PBEsol predicts that a (111)-oriented film of V (about 8 Å thick, with Ta for the outermost V) has a work function of 3.44 eV.

AM05 predicts that a (001) film of MgYPd (about 13 Å thick (on the ordered crystal's own axes), with Lu for the outermost Y) has a density of states within about 0.2 eV of the Fermi level of 0.723 states/eV per atom.

r2SCAN-L gives a neutral Sn-on-In antisite (6-fold site) in SnGeIn4Se8 in R3m (28-atom cell) a density of states within about 0.4 eV of the Fermi level of 0.254 states/eV per atom.

PBEsol predicts that MnNi3Sn8 in P422 has a net magnetic moment of 0.20 μB per atom.

PET-OMat-S (machine-learned potential) predicts that neutral antisite Y on the Ni sublattice (next to 12 Ni, 1 Si and 1 Y) in monoclinic YNi11Si in C2/m (26-atom cell, from the pure elements) has a formation energy of -0.67 eV.

PBEsol gives the neutral H interstitial in tetragonal TaRuRh2 in P4/mmm (32-atom cell, from the pure elements) a formation energy of -0.43 eV.

BLYP gives a (001)-oriented surface of cubic WPd12 in Im-3 (3.7 Å film) a density of states within about 0.2 eV of the Fermi level of 1.191 states/eV per atom.

PBEsol gives a (100)-oriented surface of tetragonal UMn4P2 in P42/mnm (3.5 Å film) (remark: doubtful) a surface energy of 2.70 J/m².